Calculated properties

compound & symmetry & case & functional & result \\
\hline
Pt3Ir2CuAl6 & Cmmm & - & vdW-DF-C09 & volume 14.0 Å³/atom \\
scheelite-type rubidium perrhenate & - & biaxially strained by +3% in the (100) plane & evGW@r2SCAN & calculated band gap 8.45 eV \\